DFT results

| crystal | symmetry | case | functional | remark | result |
|---|---|---|---|---|---|
| intermetallic TiIrAu | C2/m, No. 12 | - | r2SCAN+SOC | doubtful: it includes the strain energy of another functional's geometry | formation energy -0.60 eV atom⁻¹ |
| NiCu3 | Pmmn | - | DFT-PBEsol | - | near-Fermi-level density of states (DOS, window half-width ≈ 0.2 eV) 0.450 states/eV per atom |
| Zr7C3N4 | C2/m | neutral Zr vacancy (site 1 of 4), 42-atom cell, from the pure elements | OFR2 | doubtful: it includes the strain energy of another functional's geometry | E_form 5.96 eV |
| Cd2ZnHgSe2Te2 | Cm, No. 8 | - | DFT-HSE06 | - | calculated band-gap energy 0.53 eV |